Crystal, Space group, Method, Remark, Enthalpy of mixing ΔH_mix from the P4/mmm end members CsZn4PAs2 and CsCd4PAs2 [meV per atom]
Cs2Zn3Cd5P2As4, Fmm2, N12, doubtful: the cell and its end members may not have kept one structure, 30.94
Cs2Zn7CdP2As4, Fmm2, r2SCAN meta-GGA, -, 12.41